RuRhAl2 in Fm-3m by LDA → atomic volume 12.9 Å3/atom
In3CrNi2O6 in No. 12 by HSE06 → computed VBM–CBM gap 0.00 eV
Cs3TlF4 in No. 160 by HSE06 → atomic volume 27.4 Å3/atom
LuNbO4 in No. 125 by r2SCAN → formation energy from the elements -3.42 eV atom⁻¹
Rb2InBiI6 in No. 146, under 4 GPa pressure by TASK → computed VBM–CBM gap 1.78 eV
PtNiCuAl3 in No. 156, -1.2% uniaxial strain parallel to [1-100] by r2SCAN → near-Fermi-level density of states (DOS, window half-width ≈ 0.2 eV) 0.241 states/eV per atom, ħω_p (directional average) 6.058 eV, product of resistivity and electron mean free path, averaged over directions 12.07 10⁻¹⁶ Ω m², uniaxial stress (+ tensile, − compressive) -1.857 GPa
Pt2Ag in No. 139 by r2SCAN → in-plane ρ0 × λ (⊥ c) 5.874 10⁻¹⁶ Ω m², c-axis resistivity scaling figure of merit (ρ0λ) 11.81 10⁻¹⁶ Ω m²
HfIr5Al4 in No. 123 by LDA (VWN) → near-Fermi-level density of states (DOS, window half-width ≈ 0.2 eV) 0.234 states/eV per atom
HfGaAl2 in I4/mmm by SCAN → atomic volume 16.8 Å3/atom
Ruddlesden-Popper Sr2TiO4, [110]–[001] shear strain: +2.4% by DD-r²SCANH → computed minimum direct energy gap 4.441 eV
NbMo3CN3 in P3m1 by r²SCAN+SOC → near-Fermi-level density of states (DOS, window half-width ≈ 0.2 eV) 0.309 states/eV per atom
Fe2CoIr6 in No. 162, biaxial ε∥ = +4.5%, (0001) plane by r2SCAN → atomic volume 14.4 Å3/atom